DFT results

α-cristobalite SiO2(101) surface with 4.9 single silanol groups per nm², band of the O-H stretch of OH bonded to B (one mode per cell) at the reacting site before the step B-O-H* + Hf(NMe2)4 → B-O-Hf(NMe2)3* + HNMe2 (earlier: BCl3 binds at O-H and loses Cl as HCl, then H2O replaces the grafted group's Cl with OH, releasing HCl (twice)), 1.6 nm² supercell by r2SCAN+rVV10 → mean length of the stretching bonds 0.962 Å, Cartesian force constant between the bond's two atoms (along the bond) 49.1 eV/Å²
H/Si(111) at 1 ML coverage (one H atop each surface Si), band of the C-C stretch of CH3 bonded to C (mixed with the rock of CH3 bonded to C; the higher in wavenumber of 2 such; 3 modes per cell) at the reacting site after the step Si-H* + Hf(NEtMe)4 → Si-Hf(NEtMe)3* + HNEtMe, 1.2 nm² supercell by PBEsol (remark: the product may have lower forms) → mean length of the stretching bonds 1.523 Å